Computed values

Calculations on ScPdAg [Cmcm] with DFT-r2SCAN yield a scandium 3d density of states at the Fermi energy per eV per scandium atom of 0.81, a palladium 4d density of states at the Fermi energy per eV per palladium atom of 0.11 and a silver 4d density of states at the Fermi energy per eV per silver atom of 0.039.
With DFT-r2SCAN, we obtain for Au4BiSb [Amm2] a gold 5d density of states at the Fermi energy per eV per gold atom of 0.11, a bismuth 6s density of states at the Fermi energy per eV per bismuth atom of 0.022, a bismuth 6p density of states at the Fermi energy per eV per bismuth atom of 0.53, an antimony 5s density of states at the Fermi energy per eV per antimony atom of 0.044 and an antimony 5p density of states at the Fermi energy per eV per antimony atom of 0.59.